WC predicts that trigonal Al₃GaN₂P₂ in P3m1, trigonal has a V/N of 15.4 A^3/atom.